a single Ag adatom at a close-packed step of Rh(100) was studied in RPBE (remark: the same calculation in r2SCAN+rVV10 missed its lab check on barriers), where its upper-terrace surface diffusion activation energy, hop mechanism equals 0.365 eV, its hopping activation energy along the base of the step equals 0.232 eV, its Ea for step descent by hopping (initial state at the upper step edge) equals 0.544 eV and its ES barrier for descent by hopping, E_saddle(step) − E_saddle(terrace) equals 0.195 eV.